Simulation summary

[DFT (r2SCAN)] PaCuCl6 (P-31m), non-spin-polarized: heat of formation = -1.7 eV per atom
[r2SCAN+rVV10] CsAgCl2 (Cmcm): heat of formation = -1.5 eV per atom
[r2SCAN+rVV10] Na3AlP2O8 (P-4c2): heat of formation = -2.6 eV per atom
[DFT (r2SCAN)] BaCaAs2O7 (P-1): heat of formation = -2.3 eV per atom
[DFT (r2SCAN)] CaPO3F (C2/m): heat of formation = -3.1 eV per atom
[DFT (r2SCAN)] Ni2Ge (Pnma): heat of formation = -0.3 eV per atom [experiment: formation enthalpy = -26.3 kcal/mol (298 K)]
[DFT (r2SCAN)] GaLi3F6 (R3): heat of formation = -3.1 eV per atom
[r2SCAN+rVV10] Y2PCl2 (R-3m): heat of formation = -2.3 eV per atom